First-principles data

## Bi2ZrO4Cl2 in P4/mmm
r2SCAN+rVV10 results
mass density: 6.61 g/cm3
E_hull (compound itself excluded from the hull): 77 meV per atom
cohesive energy (E_coh): 4.98 eV atom⁻¹